Ca2 P1 Rh1 [Amm2] was studied in DFT (r2SCAN), where its Rh–P nearest-neighbor distance equals 2.32 Å, its Ca–P nearest-neighbor distance equals 2.83 Å and its Ca–Rh nearest-neighbor distance equals 2.83 Å.
C₁₀H₇BrN₂ [P2₁/c] was studied in r2SCAN+rVV10, where its H–N nearest-neighbor distance equals 1.01 Å, its C–H nearest-neighbor distance equals 1.08 Å, its C–N nearest-neighbor distance equals 1.16 Å, its nearest-neighbour C–C distance equals 1.37 Å and its C–Br nearest-neighbor distance equals 1.91 Å.
Within DFT (r2SCAN), Co3 Ga8 Pd2 [Cmmm] is found to have a Co–Ga nearest-neighbor distance of 2.41 Å and a Pd–Ga nearest-neighbor distance of 2.50 Å.
Cu1 Ge2 Ir1 Sr1 [I-4m2] was studied in DFT (r2SCAN), where its Cu–Ge nearest-neighbor distance equals 2.46 Å, its Ir–Ge nearest-neighbor distance equals 2.46 Å and its Sr–Ge nearest-neighbor distance equals 3.29 Å.
Cl6 Fr2 Rb1 Yb1 [Fm-3m] was studied in r2SCAN+rVV10, where its Yb–Cl nearest-neighbor distance equals 2.58 Å, its Rb–Cl nearest-neighbor distance equals 3.05 Å and its Fr–Cl nearest-neighbor distance equals 3.99 Å.
C₂₆H₃₄I₂N₆Ni [P-1] was studied in r2SCAN+rVV10, where its H–C nearest-neighbor distance equals 1.08 Å, its nearest-neighbour N–N distance equals 1.31 Å, its N–C nearest-neighbor distance equals 1.36 Å, its nearest-neighbour C–C distance equals 1.39 Å, its Ni–C nearest-neighbor distance equals 1.89 Å and its Ni–I nearest-neighbor distance equals 2.50 Å.
Au1 Pd1 Si2 Yb1 [I-4m2] was studied in DFT (r2SCAN), where its nearest-neighbour Si–Si distance equals 2.30 Å, its Au–Si nearest-neighbor distance equals 2.50 Å, its Pd–Si nearest-neighbor distance equals 2.50 Å and its Yb–Si nearest-neighbor distance equals 3.19 Å.
Within DFT (r2SCAN), Ni1 Sr2 Zn6 [P-3m1] is found to have a Ni–Zn nearest-neighbor distance of 2.52 Å and a Sr–Zn nearest-neighbor distance of 3.12 Å.
Within DFT (r2SCAN), Ge3 Ni1 Y1 [Cmmm] is found to have a Ni–Ge nearest-neighbor distance of 2.28 Å and an Y–Ge nearest-neighbor distance of 3.06 Å.
Ga1 Pt1 Sn1 [F-43m] was studied in DFT (r2SCAN), where its Pt–Ga nearest-neighbor distance equals 2.69 Å and its Pt–Sn nearest-neighbor distance equals 2.69 Å.
Within DFT (r2SCAN), Ga12 Pt1 Tb4 [Im-3m] is found to have a Pt–Ga nearest-neighbor distance of 2.55 Å, a nearest-neighbour Ga–Ga distance of 2.75 Å and a Tb–Ga nearest-neighbor distance of 3.03 Å.
Br3 Gd5 O10 Se2 [C2/m] was studied in DFT (r2SCAN), where its Se–O nearest-neighbor distance equals 1.67 Å, its Gd–O nearest-neighbor distance equals 2.24 Å and its Gd–Br nearest-neighbor distance equals 3.02 Å.